Within harmonic transition-state theory on optB88-vdW//rev-vdW-DF2, RhF₆* → RhF₅* + F* on Rh(111) already carrying 23.8 × 10¹⁴ B adatoms/cm² (1.01 nm² cell) (remark: the same calculation in rev-vdW-DF2 missed its lab check on clean surfaces' barriers; the surface itself rearranges; the layer rearranges into a lower form than its reference; an adsorbed state may be short-lived; the layer has a lower arrangement that the search missed; counts from the reactant's rearranged layer; may be too fast, as any rise to the separated fragments isn't counted) is found to have a log10(k1/s⁻¹), forward step, T = 200 °C of 11.7, a log10(k1/s⁻¹), forward step, T = 300 °C of 11.8 and a log10(k1/s⁻¹), forward step, T = 400 °C of 12.0.

the reaction Ir(MeCp)(cod)* → Ir(MeCp)* + cod* on Ir(211) precovered with 1.1 (MeCp) per nm² (1.82 nm² cell, cod: 1,5-cyclooctadiene) was studied in harmonic transition-state theory on rev-vdW-DF2 (remark: this method missed its lab check on clean surfaces' barriers; an adsorbate's ring lies on the surface, and has nearly left its metal; DFT didn't follow the whole path; may be too fast, as any rise to the separated fragments isn't counted), where its log10(k1/s⁻¹), forward step, T = 200 °C equals 5.6, its log10(k1/s⁻¹), forward step, T = 300 °C equals 7.0 and its log10(k1/s⁻¹), forward step, T = 400 °C equals 7.9.

the reaction Mo(CH2CHCH2)Cp(CO)2* → Mo(CH2CCH2)Cp(CO)2* + H* on Mo(321) precovered with 1.8 (Cp) per nm² (1.67 nm² cell) was studied in harmonic transition-state theory on RPBE//rev-vdW-DF2 (remark: an adsorbate's ring lies on the surface, and has nearly left its metal; it may split as it lands; may be too fast, as any rise to the separated fragments isn't counted), where its log10(k1/s⁻¹), forward step, T = 200 °C equals 3.8, its log10(k1/s⁻¹), forward step, T = 300 °C equals 5.5 and its log10(k1/s⁻¹), forward step, T = 400 °C equals 6.8.